DFT results

- Pd₅Pt₂In₂ in C2/m: r2SCAN meta-GGA volume per atom 16.0 Å3/atom
- MgTaPt₂ in Pmm2: r2SCAN meta-GGA Mg–Pt nearest-neighbor distance 2.73 Å, Ta–Pt nearest-neighbor distance 2.78 Å
- Ho₃Ga₅O₁₂ garnet: HSE06 hybrid DFT (remark: 4f levels left out) theoretical smallest direct gap 5.31 eV
- ordered Mg₀.₅Hg₀.₅ in Pm-3m: r2SCAN meta-GGA plasma frequency 9.70 eV, Fermi velocity vF (rms) 15.3 ×10⁵ m/s, bulk resistivity × electron mean free path 8.24 ×10⁻¹⁶ Ω m²